Q: What does r2SCAN + T-matrix and Boltzmann transport give for Cu on Si's site in 3C-SiC (F-43m) (charge -1, 2 unpaired electrons, no free-carrier scattering, 1e20 defects/cm³) (remark: this method missed its lab check on dopants that give free carriers; leaves out scattering by the defect's spin or reorientation; may not be converged in the phonon mesh; rough, as its electronic state depends on the k-points; sensitive to a small gap between the defect's levels)?
A: The lattice thermal conductivity at 300 K with defect scattering from the mass difference only is 294 W m⁻¹ K⁻¹.